PBEsol predicts that In3AlO6 [R3] (+1.6% biaxial strain in the (0001) plane) has an out-of-plane strain ε⊥ for the (0001) orientation of -1.440 %.

PET-MAD-S 1.6 (machine-learned potential) predicts that Si4Ge5C [R3m] has a lowest zone-center optical phonon frequency (negative if imaginary) of 61.21 1/cm.